DFT results

surface step N(CH3)2* + N2H4* → HN(CH3)2* + NH2NH* on the Hf/N-terminated (100) face of HfN by harmonic transition-state theory on RPBE//rev-vdW-DF2 (remark: the program warned about an electronic state; a lower minimum lies just before the saddle) => log10 of the site-normalized forward rate constant in s⁻¹ at unit coverages, 200 °C 13.0, log10 of the site-normalized forward rate constant in s⁻¹ at unit coverages, 300 °C 13.1, log10 of the site-normalized forward rate constant in s⁻¹ at unit coverages, 400 °C 13.0
splitting of chemisorbed TaCl2 into adsorbed TaCl and a chlorine adatom on Si-terminated TaSi2(10-12) by harmonic transition-state theory on rev-vdW-DF2 (remark: this method missed its lab check on barriers) => decadic logarithm of the forward rate coefficient in s⁻¹ at 200 °C 10.3, decadic logarithm of the forward rate coefficient in s⁻¹ at 300 °C 10.7, decadic logarithm of the forward rate coefficient in s⁻¹ at 400 °C 11.0, log10 of the backward rate constant in site⁻¹ s⁻¹ at 300 °C and unit coverages 9.7
reaction NH* → H* + N* on N-terminated ε-TaN(10-11) by harmonic transition-state theory on r2SCAN+rVV10//rev-vdW-DF2 (remark: the same calculation in rev-vdW-DF2 missed its lab check on barriers) => decadic logarithm of the forward rate coefficient in s⁻¹ at 200 °C -3.1, decadic logarithm of the forward rate coefficient in s⁻¹ at 300 °C -0.3, decadic logarithm of the forward rate coefficient in s⁻¹ at 400 °C 1.6, log10 of the backward rate constant in site⁻¹ s⁻¹ at 300 °C and unit coverages -1.3
the reaction AlH(CH3)2I* → AlH(CH3)2* + I* on Al-terminated θ-CuAl2(001) by harmonic transition-state theory on RPBE//rev-vdW-DF2 => decadic logarithm of the forward rate coefficient in s⁻¹ at 200 °C 10.8, decadic logarithm of the forward rate coefficient in s⁻¹ at 300 °C 11.0, decadic logarithm of the forward rate coefficient in s⁻¹ at 400 °C 11.2, log10 of the backward rate constant in site⁻¹ s⁻¹ at 300 °C and unit coverages 11.1
H*-assisted removal of one ligand from Ni(acac)2* as Hacac* to leave Ni(acac)* on Ni(111), Hacac: acetylacetone (enol), acac: acetylacetonate by harmonic transition-state theory on optB88-vdW//rev-vdW-DF2 (remark: the same calculation in rev-vdW-DF2 missed its lab check on barriers; close to its periodic image, so may depend on the cell's size; the saddle is only one stage's, and another may be higher; DFT didn't follow the whole path) => log10 of the site-normalized forward rate constant in s⁻¹ at unit coverages, 200 °C 1.6, log10 of the site-normalized forward rate constant in s⁻¹ at unit coverages, 300 °C 3.9, log10 of the site-normalized forward rate constant in s⁻¹ at unit coverages, 400 °C 5.5, log10 of the backward rate constant in site⁻¹ s⁻¹ at 300 °C and unit coverages 9.0
surface reaction cyclo[CCHCHCHCH](ads) → cyclo[CCCHCHCH](ads) + H(ads) on RhAl(110) with mixed Al/Rh termination by harmonic transition-state theory on rev-vdW-DF2 (remark: this method missed its lab check on barriers) => decadic logarithm of the forward rate coefficient in s⁻¹ at 200 °C 8.2, decadic logarithm of the forward rate coefficient in s⁻¹ at 300 °C 9.1, decadic logarithm of the forward rate coefficient in s⁻¹ at 400 °C 9.8, log10 of the backward rate constant in site⁻¹ s⁻¹ at 300 °C and unit coverages 6.0
decomposition of adsorbed MoH(CO)3 to adsorbed MoH(CO)2 and adsorbed CO on the Mo(110) surface by harmonic transition-state theory on rev-vdW-DF2 (remark: this method missed its lab check on barriers) => decadic logarithm of the forward rate coefficient in s⁻¹ at 200 °C 10.5, decadic logarithm of the forward rate coefficient in s⁻¹ at 300 °C 10.9, decadic logarithm of the forward rate coefficient in s⁻¹ at 400 °C 11.1, log10 of the backward rate constant in site⁻¹ s⁻¹ at 300 °C and unit coverages 9.0
surface reaction MoO2(ad) → MoO(ad) + O(ad) on the Si termination of tetragonal MoSi2(112) in the presence of preadsorbed Si (16.9 atoms per nm²), 1.24 nm² of surface per periodic cell by harmonic transition-state theory on RPBE//rev-vdW-DF2 (remark: the surface itself rearranges; the layer rearranges into a lower form than its reference; the layer has a lower arrangement that the search missed; the barrier may be far too high, as the path may not begin at the reactant's lowest pose; counts from the reactant's rearranged layer; no saddle was found on the path) => decadic logarithm of the forward rate coefficient in s⁻¹ at 200 °C -1.2, decadic logarithm of the forward rate coefficient in s⁻¹ at 300 °C 1.3, decadic logarithm of the forward rate coefficient in s⁻¹ at 400 °C 3.1, log10 of the backward rate constant in site⁻¹ s⁻¹ at 300 °C and unit coverages -1.2
CH3OH(ads) → CH2OH(ads) + H(ads) on the W(110) surface by harmonic transition-state theory on rev-vdW-DF2 (remark: this method missed its lab check on barriers) => decadic logarithm of the forward rate coefficient in s⁻¹ at 200 °C 5.8, decadic logarithm of the forward rate coefficient in s⁻¹ at 300 °C 6.8, decadic logarithm of the forward rate coefficient in s⁻¹ at 400 °C 7.6, log10 of the backward rate constant in site⁻¹ s⁻¹ at 300 °C and unit coverages 1.3, log10 of the reactive uptake coefficient per gas-surface collision at T = 300 °C -1.9
the reaction SiH2CH3* → SiHCH3* + H* on Ni-terminated δ-Ni2Si(100) (axes b < a < c) by harmonic transition-state theory on r2SCAN+rVV10//rev-vdW-DF2 (remark: the same calculation in rev-vdW-DF2 missed its lab check on barriers) => decadic logarithm of the forward rate coefficient in s⁻¹ at 200 °C 9.3, decadic logarithm of the forward rate coefficient in s⁻¹ at 300 °C 10.1, decadic logarithm of the forward rate coefficient in s⁻¹ at 400 °C 10.6, log10 of the backward rate constant in site⁻¹ s⁻¹ at 300 °C and unit coverages 13.1
the reaction Nb(N(CH3)2)5* → Nb(N(CH3)2)4* + N(CH3)2* on Si-terminated NbSi2(10-12) by harmonic transition-state theory on optB88-vdW//rev-vdW-DF2 (remark: the same calculation in rev-vdW-DF2 missed its lab check on barriers; an earlier saddle may be higher) => decadic logarithm of the forward rate coefficient in s⁻¹ at 200 °C 6.6, decadic logarithm of the forward rate coefficient in s⁻¹ at 300 °C 7.2, decadic logarithm of the forward rate coefficient in s⁻¹ at 400 °C 7.7, log10 of the backward rate constant in site⁻¹ s⁻¹ at 300 °C and unit coverages -7.5, log10 of the reactive uptake coefficient per gas-surface collision at T = 300 °C -1.3
surface reaction Mo(PF3)2_ads → Mo(PF3)_ads + PF3_ads on Mo3Si(110), Si termination by harmonic transition-state theory on RPBE//rev-vdW-DF2 => decadic logarithm of the forward rate coefficient in s⁻¹ at 200 °C 2.6, decadic logarithm of the forward rate coefficient in s⁻¹ at 300 °C 4.6, decadic logarithm of the forward rate coefficient in s⁻¹ at 400 °C 6.0, log10 of the backward rate constant in site⁻¹ s⁻¹ at 300 °C and unit coverages 3.9
the reaction SiHBr* → SiH* + Br* on Si-terminated C54-TiSi2(111) by harmonic transition-state theory on rev-vdW-DF2 (remark: this method missed its lab check on barriers) => decadic logarithm of the forward rate coefficient in s⁻¹ at 200 °C 7.7, decadic logarithm of the forward rate coefficient in s⁻¹ at 300 °C 8.6, decadic logarithm of the forward rate coefficient in s⁻¹ at 400 °C 9.2, log10 of the backward rate constant in site⁻¹ s⁻¹ at 300 °C and unit coverages 8.8
the reaction CCHCHC(O)CHC* → CHCHC* + CCHCO* on Rh(111) by harmonic transition-state theory on RPBE//rev-vdW-DF2 => decadic logarithm of the forward rate coefficient in s⁻¹ at 200 °C 6.9, decadic logarithm of the forward rate coefficient in s⁻¹ at 300 °C 8.1, decadic logarithm of the forward rate coefficient in s⁻¹ at 400 °C 8.9, log10 of the backward rate constant in site⁻¹ s⁻¹ at 300 °C and unit coverages 7.6
the reaction CH2NHC* → CH2NC* + H* on Si-terminated CoSi2(111) by harmonic transition-state theory on r2SCAN+rVV10//rev-vdW-DF2 (remark: the same calculation in rev-vdW-DF2 missed its lab check on barriers) => decadic logarithm of the forward rate coefficient in s⁻¹ at 200 °C -0.5, decadic logarithm of the forward rate coefficient in s⁻¹ at 300 °C 1.9, decadic logarithm of the forward rate coefficient in s⁻¹ at 400 °C 3.6, log10 of the backward rate constant in site⁻¹ s⁻¹ at 300 °C and unit coverages 3.5
formation of C2H6* and Al* from Al(C2H5)* and H* on the Al-terminated RuAl (100) facet by harmonic transition-state theory on RPBE//rev-vdW-DF2 (remark: a lower minimum lies just before the saddle) => log10 of the site-normalized forward rate constant in s⁻¹ at unit coverages, 200 °C -0.2, log10 of the site-normalized forward rate constant in s⁻¹ at unit coverages, 300 °C 2.2, log10 of the site-normalized forward rate constant in s⁻¹ at unit coverages, 400 °C 3.9